Computed values

formula, case, theory, remark, result
As substituting for one Si atom at a depth of 3.3 Å in Ni/Si-terminated NiSi(010), lattice parameters b < a < c, RPBE on rescaled rev-vdW-DF2 geometries, the same calculation in rev-vdW-DF2 missed its lab check on pure metals, "energy change on replacing one silicon atom with arsenic drawn from gaseous AsH3 less 3/2 H2, the removed atom going to solid silicon 0.36 eV; energy of segregation from the corresponding site 5.0 Å deep to this site (negative if favorable) -0.01 eV"
Ta in place of one Ni atom 2.1 Å below the Al/Ni-terminated NiAl(110) surface, -, BEEF-vdW on rescaled rev-vdW-DF2 geometries, the same calculation in rev-vdW-DF2 missed its lab check on pure metals, E_f(Ta_Ni) vs. solid Ta and FM bulk Ni 2.38 eV; energy of segregation from the corresponding site 4.2 Å deep to this site (negative if favorable) -0.14 eV
As substituting for one Ir atom at a depth of 2.3 Å in Al/Ir-terminated IrAl(110), -, r2SCAN+rVV10 on rescaled rev-vdW-DF2 geometries, the same calculation in rev-vdW-DF2 missed its lab check on pure metals, "energy change on replacing one iridium atom with arsenic drawn from gaseous AsH3 less 3/2 H2, the removed atom going to solid iridium 2.45 eV; energy of segregation from the corresponding site 4.4 Å deep to this site (negative if favorable) -0.92 eV"
single O dopant replacing a host atom 2.2 Å under the Rh(111) surface, oxygen relaxes away from the ideal site, BEEF-vdW on rescaled rev-vdW-DF2 geometries, the same calculation in rev-vdW-DF2 missed its lab check on pure metals, "incorporation energy of O in place of Rh (vs. gaseous H2O less H2 for O, crystalline Rh for the removed atom) 3.41 eV; energy of segregation from the corresponding site 4.3 Å deep to this site (negative if favorable) -0.26 eV"
substitutional Sc on one Si site 4.4 Å below the Si-terminated C54-TiSi2(111) surface, indexed with a < b < c, r2SCAN+rVV10 on rescaled rev-vdW-DF2 geometries, the same calculation in rev-vdW-DF2 missed its lab check on pure metals; the clean surface is partly reconstructed, substitution energy of Sc for Si relative to bulk Sc and bulk Si 0.96 eV
bromine replacing one host atom in the outermost plane of the titanium (0001) surface, bromine relaxes away from the ideal site, RPBE on rescaled rev-vdW-DF2 geometries, "the same calculation in rev-vdW-DF2 missed its lab check on pure metals; magnetic, but relaxed without spin; metastable, as the impurity lies lower away from the site", E_f(Br_Ti) vs. HBr(g) − 0.5 H2(g) and solid Ti -1.69 eV; energy of segregation from the corresponding site 4.5 Å deep to this site (negative if favorable) -3.14 eV
Sb substituting for one Ta atom at a depth of 0.8 Å in Si-terminated TaSi2(10-12), antimony relaxes away from the ideal site, rev-vdW-DF2, "this method missed its lab check on pure metals; metastable, as the impurity lies lower away from the site", "energy change on replacing one tantalum atom with antimony drawn from gaseous SbH3 less 3/2 H2, the removed atom going to solid tantalum 0.28 eV"
Sn in place of one Nb atom in the top plane of the Nb(110) surface, -, rev-vdW-DF2, this method missed its lab check on pure metals, "E_sub (Sn replacing Nb, solid α-Sn and solid Nb references) -1.63 eV; energy of segregation from the corresponding site 4.6 Å deep to this site (negative if favorable) -0.94 eV"
Cl substituting for one Nb atom at a depth of 3.3 Å in Si-terminated NbSi2(10-12), chlorine relaxes away from the ideal site, BEEF-vdW on rescaled rev-vdW-DF2 geometries, "the same calculation in rev-vdW-DF2 missed its lab check on pure metals; a host atom moved far off its site; metastable, as a structure with a displaced host atom lies lower", E_f(Cl_Nb) vs. HCl(g) − 0.5 H2(g) and solid Nb 5.52 eV; energy of segregation from the corresponding site 4.1 Å deep to this site (negative if favorable) -0.45 eV
Hf in place of one W atom 5.1 Å below the Si-terminated tetragonal WSi2(112) surface, -, RPBE on rescaled rev-vdW-DF2 geometries, the same calculation in rev-vdW-DF2 missed its lab check on pure metals, substitution energy of Hf for W relative to bulk Hf and bulk W 0.40 eV
molybdenum incorporated at one Si lattice site 4.5 Å beneath the CoSi2(111) surface (Si-terminated), -, RPBE on rescaled rev-vdW-DF2 geometries, the same calculation in rev-vdW-DF2 missed its lab check on pure metals; the thin clean slab is slightly more stable with its upper planes slid, substitution energy of Mo for Si relative to bulk Mo and bulk Si 0.51 eV; energy of segregation from the corresponding site 6.1 Å deep to this site (negative if favorable) 0.02 eV
Si-terminated NiSi2(111) with one Si atom in the surface plane replaced by Pt, -, BEEF-vdW on rescaled rev-vdW-DF2 geometries, the same calculation in rev-vdW-DF2 missed its lab check on pure metals, substitution energy of Pt for Si relative to bulk Pt and bulk Si 0.51 eV; energy of segregation from the corresponding site 4.6 Å deep to this site (negative if favorable) 1.12 eV